Computed values

Mo1 O6 W1 in P$\bar{1}$, #2 was studied in HSE06 hybrid DFT (remark: doubtful: it includes the strain energy of another functional's geometry), where its energy relative to the composition-weighted average of MoO$_3$ and WO$_3$ in their P21/m forms equals 3.129 meV atom⁻¹.